Simulation summary

formula, system, method, remark, added thermal resistivity at 300 K [m K/kW]
beta-Si3N4, "carbon at an interstitial site (C_i), defects of charge -2 at 1×10²⁰ cm⁻³, no scattering by free electrons or holes, mean over crystal directions", PBEsol (partly with r2SCAN force constants) + T-matrix and Boltzmann transport, the same calculation in r2SCAN missed its lab check on dopants that give free carriers; the defect's scattering is probably a little low; this method makes the pure crystal's conductivity far too high, 7.4